formula	space group	case	functional	remark	result	expt.
GdMg₃Be(BF₄)₇F₄	P1	-	r²SCAN+rVV10	-	volume 11 Å³ per atom	-
Mg2Ir	I4/mmm	(001) surface	r²SCAN	-	surface energy σ 0.6 J m⁻²	-
LaLu(BO₃)₂	Pmc2₁	(0 0 1) surface	r²SCAN	-	surface energy σ 1.1 J m⁻²	-
LaTh₂SbTe₂	P3̄m1	-	r²SCAN+rVV10	-	net magnetization 0.0 μ_B/atom	-
NaTcO3	P21/m	-	r²SCAN	-	net magnetization 0.0 μ_B/atom	-
ZrSnO3	R-3	-	r²SCAN	-	ΔH_f -2.7 eV atom⁻¹	-
CrTiN₂	R3̄m	-	r²SCAN	-	volume 9 Å³ per atom	-
Co₂HfSi	Cmcm	-	r²SCAN	-	D_calc 10.00 g/cc; energy above the lowest-energy combination of other phases 50 meV atom⁻¹; atomization energy per atom 5.71 eV atom⁻¹	-
HfSi₂N₄	P3̄m1	-	r²SCAN+rVV10	-	ΔH_f -1.3 eV atom⁻¹	-
RbKSnO₃	C2/c	-	HSE06	-	calculated minimum direct energy gap 3.84 eV; calculated band gap with SOC 3.84 eV	-
V₁₂O₂₉	P1	-	r²SCAN	-	D_calc 3.72 g/cc; atomization energy per atom 5.85 eV atom⁻¹	-
Ca₁₂Si₃O₁₆(OH)₄	P4̄2c	-	GGA-PBEsol	-	volume 12 Å³ per atom	-
ordered Na₀.₅Li₀.₅CaLuSiO₄F₂	P2₁	-	PBEsol, at the ground state's structure	-	predicted Ce³⁺ 5d level position below the host CBM 0.80 eV	-
KNi₃SbO₆	C2/m	-	r²SCAN+U	-	D_calc 5.45 g/cc; energy above the lowest-energy combination of other phases 42 meV atom⁻¹	-
In₃Bi	Pm3̄m	(1 1 1) surface	r²SCAN+rVV10	-	E_vac − E_F 4.0 eV	-
TmV₁₇B₃₆	P6/mmm	-	r²SCAN	-	ΔH_f -0.8 eV atom⁻¹	-
GdCu₈Mg₃SbSi₄Te₃Se₁₂	Pm	-	r²SCAN	the magnetic order is undecided	maximum local moment m_max 6.99 Bohr magnetons; J_s 0.11 T	-
Cu₃S₂	R3m	-	GGA-PBEsol	-	net magnetization 0.0 μ_B/atom	-
Cu₃In₂GaSe₆	C2	-	r²SCAN+rVV10	-	calculated electronic band gap 0.2 eV	-
Sr2FeScO5	P21/c	-	r²SCAN+U	-	volume 14 Å³ per atom	-
CuMg₂ScSe₄	Cm	(0 1 0) surface	r²SCAN	-	surface energy σ 0.5 J m⁻²	-
MgTeO₃	R3̄	-	r²SCAN+rVV10	-	net magnetization 0.0 μ_B/atom	-
ZnSnP₂	P4̄m2	-	r²SCAN	-	high-frequency dielectric constant ε_∞ (r2SCAN) 10.66	ZnSnP2 (sphalerite, F-43m): electronic permittivity 8.3
cubic perovskite SrGeO₃	-	ion: H, by: interstitial, directions: 3	a learned potential (on structures that it relaxed and DFT didn't)	-	MLFF-predicted migration energy E_m for 3D diffusion of H_i 0.36 eV	-
Ni3Al4O9	C2/m	-	r²SCAN	-	volume 9 Å³ per atom	-
CsGe₂SiP₃	C2/m	-	r²SCAN+rVV10	-	calculated electronic band gap 1.4 eV	-
Pt7Si2Bi	I4/mmm	-	r²SCAN	-	volume 16 Å³ per atom	-
CaCdBe(SO₄)F₄	Amm2	-	r²SCAN	-	D_calc 3.82 g/cc; energy above the lowest-energy combination of other phases 18 meV atom⁻¹; atomization energy per atom 4.74 eV atom⁻¹	-
Ta₄CN₃H₃	P6̄m2	-	r²SCAN	-	D_calc 13.62 g/cc; atomization energy per atom 6.07 eV atom⁻¹; DOS at E_F 0.20 per eV per atom	-
VBr₃	Fddd	-	r²SCAN+rVV10	-	D_calc 4.42 g/cc; energy above the lowest-energy combination of other phases -47 meV atom⁻¹; atomization energy per atom 3.51 eV atom⁻¹	VBr3 (R-3): density 4.2 g/cm³ (293 K, pyknometry), cohesive energy 3.36 eV per atom (heats of formation)
LuMg2SbO6	R-3	-	r²SCAN	-	net magnetization 0.0 μ_B/atom	-
TiTa₄C₅	R3̄m	-	r²SCAN	-	net magnetization 0.0 μ_B/atom	-